Simulation summary

ZnSn2GeO4 in Cm by rev-vdW-DF2 → volume per atom 15.2 Å³ per atom
hexagonal ThHg₂ in P6₃/mmc, hexagonal, (101̄0)-plane biaxial strain: -2.4% by DFT-PBEsol (remark: without LO-TO splitting) → highest-frequency Γ mode without LO–TO splitting 137 1/cm
monoclinic Sn₂STe in Cm, monoclinic, [100] axis strained uniaxially by -3% by DFT-HSE06 → computed electronic band gap 0.00 eV
cubic ZrNF (zirconium nitride fluoride) in F4̄3m, cubic by DFT-HSE06 → computed electronic band gap 4.65 eV